Computed values

| crystal | method | remark | Cl_Ru–V_Ru pair migration barrier [eV] | migration barrier of the Cl interstitial or interstitialcy [eV] |
|---|---|---|---|---|
| Cl diffusion in bulk hcp Ru | DFT (r2SCAN) | this method missed its lab check | 2.97 | 0.89 |